Simulation summary

* the aqueous cleavage of the Ge-H bond of GeH(SiH3)2-H (a cluster model of SiGe) by F⁻ with NH4⁺, 3 further explicit waters, etchant at 1 mol/L, its parts already together, direct path with no adduct: LC-ωPBE-D3(BJ)/SMD//B3LYP-D4 (remark: this method missed its lab check) Gibbs energy of the reactant complex relative to the separated reactants (25 °C) 29.9 kJ/mol, Gibbs energy of the transition state relative to the separated reactants (Ge-F forms, Ge-N forms, Ge-H breaks and H transfer, 25 °C) 154.7 kJ/mol, Gibbs energy of the product complex relative to the separated reactants (25 °C) 60.6 kJ/mol
* clean Re(0001), ordered monolayer of the amine C12H27N (R-NH2 → RNH2*, R = dodecyl), 3.81 molecules/nm², 1 per cell: rev-vdW-DF2 number of gauche bonds in the tails 0 per cell, mean number of bonds to the surface 1 per molecule, bond length from the molecule's N to the surface's Re 2.29 Å